We ran r2SCAN meta-GGA on Cu2AsCl(11-20) (space group P3m1) (10.0 Å film) and found that its surface energy γ is 0.03 J m-2.
We ran MACE-MPA-0 (machine-learned potential) on the (10-10) surface of MgSc2Pd3 (space group P-3m1) (11.9 Å film) and found that its surface energy γ is 1.22 J m-2.
We ran DFT (PBEsol) on TiZn(101) (space group P4/mmm) (18.0 Å film) and found that its surface energy γ is 1.98 J m-2.
We ran HSE06 hybrid DFT on the (100) surface of CuGaAl (space group P4/nmm) (4.1 Å film) (remark: doubtful: it includes the strain energy of another functional's geometry) and found that its surface energy γ is 1.09 J m-2.
When Sc4ZrRu5(110) (space group P4/mmm) (6.8 Å film) is calculated with DFT-LDA (remark: doubtful: it includes the strain energy of another functional's geometry), the surface energy γ is 2.49 J m-2.
When Hf2MoPd(110) (space group P4/mmm) (7.0 Å film) is calculated with r2SCAN meta-GGA, the surface energy γ is 2.22 J m-2.
When CaP4(010) (space group P21/c) (7.7 Å film) is calculated with HISS (remark: doubtful: it includes the strain energy of another functional's geometry), the surface energy γ is 0.94 J m-2.
When MgW4Ir5(110) (space group P4/mmm) (7.9 Å film) is calculated with DFT (PBEsol), the surface energy γ is 3.40 J m-2.
When Cs2SnCl4Br2(100) (space group I4/mmm) (11.3 Å film) is calculated with r2SCAN meta-GGA, the surface energy γ is 0.12 J m-2.
We ran r²SCAN+SOC on ordered In0.4Al0.6Sb(100) (space group I-4m2) (6.7 Å film) (remark: doubtful: it includes the strain energy of another functional's geometry) and found that its surface energy γ is 0.59 J m-2.
We ran TM on Ti2MoAu(110) (space group Fm-3m) (11.1 Å film) (remark: doubtful: it includes the strain energy of another functional's geometry) and found that its surface energy γ is 2.37 J m-2.
We ran PET-OMAD-S (machine-learned potential) on HfZr3NbN5(110) (space group I4mm) (4.5 Å film) and found that its surface energy γ is 1.34 J m-2.
We ran DFT (PBEsol) on La4Pd2Ag5(100) (space group P2/m) (7.4 Å film) and found that its surface energy γ is 1.15 J m-2.
When YCo2BGe(100) (space group I4mm) (5.6 Å film) is calculated with r2SCAN meta-GGA, the surface energy γ is 2.22 J m-2.
When the (101) surface of MgTi (space group P4/nmm) (10.9 Å film) is calculated with HSE06 hybrid DFT (remark: doubtful: it includes the strain energy of another functional's geometry), the surface energy γ is 1.45 J m-2.
We ran SevenNet-l3i5 (machine-learned potential) on the (100) surface of CoPd3Ni4 (space group I4/mmm) (5.5 Å film) and found that its surface energy γ is 1.72 J m-2.
We ran BEEF-vdW on ScNi2Ge2(100) (space group I4/mmm) (5.8 Å film) (remark: doubtful: it includes the strain energy of another functional's geometry) and found that its surface energy γ is 1.52 J m-2.
When CoCu2Al4(110) (space group C2/m) (7.9 Å film) is calculated with MACE-MPA-0 (machine-learned potential), the surface energy γ is 1.18 J m-2.
When ZrTa2C3(001) (space group I4/mmm) (13.5 Å film) is calculated with r2SCAN meta-GGA, the surface energy γ is 1.75 J m-2.
We ran DFT (PBEsol) on ordered K0.5Li0.5CuCl2(001) (space group I222) (4.0 Å film) and found that its surface energy γ is 0.10 J m-2.
When the (100) surface of Hg2ZnSTe2 (space group I-4m2) (8.7 Å film) is calculated with PET-OMAD-S+D3(BJ) (machine-learned potential), the surface energy γ is 0.43 J m-2.
When the (010) surface of Sc3Sb2Te (space group C2/m) (12.3 Å film) is calculated with DFT (PBEsol), the surface energy γ is 1.26 J m-2.
We ran GAM on HfFeB4(110) (space group Cmmm) (11.1 Å film) and found that its surface energy γ is 3.57 J m-2.
We ran DFT-LDA on CsNaPo(100) (space group P4/nmm) (13.4 Å film) and found that its surface energy γ is 0.37 J m-2.
We ran r2SCAN meta-GGA on the (10-10) surface of V3W3Ge2 (space group R32) (7.9 Å film) and found that its surface energy γ is 2.73 J m-2.
We ran r2SCAN meta-GGA on La2Au2Ga(100) (space group P4/mbm) (7.9 Å film) and found that its surface energy γ is 0.94 J m-2.
When Ag3Al(001) (space group C2/c) (7.0 Å film) is calculated with r2SCAN meta-GGA, the surface energy γ is 0.91 J m-2.
When Ru(11-20) (space group R-3m) (5.4 Å film) is calculated with HSE06 hybrid DFT (remark: doubtful: it includes the strain energy of another functional's geometry), the surface energy γ is 3.52 J m-2.
We ran SCAN+rVV10 on SrAg2Al2(100) (space group I4/mmm) (6.5 Å film) (remark: doubtful: it includes the strain energy of another functional's geometry) and found that its surface energy γ is 1.06 J m-2.
We ran DFT (PBEsol) on ordered In0.75Ga0.25As0.5Sb0.5(100) (space group C2/m) (6.7 Å film) and found that its surface energy γ is 0.70 J m-2.
When YBO2Se(100) (space group Cmc21) (5.6 Å film) is calculated with DFT-LDA (remark: doubtful: it includes the strain energy of another functional's geometry), the surface energy γ is 0.47 J m-2.
When Mg2Tl(10-10) (space group P-62m) (14.1 Å film) is calculated with rVV10+SOC, the surface energy γ is 0.64 J m-2.